First-principles data

Q: What does r2SCAN give for the Σ37 (750)[001] symmetric tilt grain boundary in fcc Al?
A: The shortest aluminum-aluminum distance is 2.52 Å.

Q: What does rev-vdW-DF2 give for hexagonal AlB2 [P6/mmm, No. 191]?
A: The closest Al–Al separation is 3.004 Å, the closest Al-B contact is 2.389 Å and the closest B–B separation is 1.735 Å.

Task: estimate the r2SCAN result for the Σ25 (430)[001] symmetric tilt grain boundary in CsCl-type RuAl (remark: may depend on the cell's size).
Answer: shortest aluminum-aluminum distance 2.65 Å, smallest distance between an aluminum atom and any ruthenium atom 2.40 Å and shortest ruthenium-ruthenium distance 2.36 Å

Q: What does r2SCAN give for NiAl [Pm-3m] (in biaxial tension in (111), equal strains in the plane, free along its normal) (remark: past the first instability in r2SCAN)?
A: The smallest aluminum–aluminum separation at maximum stress between atoms that were neighbours at zero strain is 3.18 Å and the longest Al–Al bond length at peak stress (bonds as defined in the unstrained crystal) is 3.18 Å.

Q: What does rev-vdW-DF2 give for eta2-CuAl [C2/m]?
A: The closest Al–Al separation is 2.874 Å, the closest Al-Cu contact is 2.394 Å and the closest Cu–Cu separation is 2.555 Å.

Q: What does r2SCAN give for the Σ11 (113)[1-10] symmetric tilt grain boundary in CsCl-type RhAl?
A: The shortest aluminum-aluminum distance is 2.79 Å, the smallest distance between an aluminum atom and any rhodium atom is 2.42 Å and the shortest rhodium-rhodium distance is 2.59 Å.

Q: What does rev-vdW-DF2 give for tetragonal Pt8Al21 [I41/a, No. 88]?
A: The closest Al–Al separation is 2.663 Å and the closest Al-Pt contact is 2.544 Å.

Task: estimate the rev-vdW-DF2 result for orthorhombic Pt2Al [Pnma, No. 62].
Answer: closest Al–Al separation 3.346 Å, closest Al-Pt contact 2.554 Å and closest Pt–Pt separation 2.798 Å

Q: What does r2SCAN give for the Σ5 (210)[001] symmetric tilt grain boundary in L12 Al3Sc?
A: The shortest aluminum-aluminum distance is 2.56 Å, the smallest distance between an aluminum atom and any scandium atom is 2.85 Å and the shortest scandium-scandium distance is 4.00 Å.

Q: What does r2SCAN give for the Σ5 (001) twist grain boundary in CsCl-type IrAl (remark: a lower structure may exist)?
A: The shortest aluminum-aluminum distance is 2.75 Å, the smallest distance between an aluminum atom and any iridium atom is 2.40 Å and the shortest iridium-iridium distance is 2.94 Å.

Q: What does rev-vdW-DF2 give for hexagonal IrAl3 [P63/mmc, No. 194]?
A: The closest Al–Al separation is 2.662 Å and the closest Al-Ir contact is 2.475 Å.

Q: What does r2SCAN give for the (411) twin boundary in θ-CuAl2 (remark: may include another fault beside the boundary)?
A: The shortest aluminum-aluminum distance is 2.66 Å, the smallest distance between an aluminum atom and any copper atom is 2.38 Å and the shortest copper-copper distance is 2.37 Å.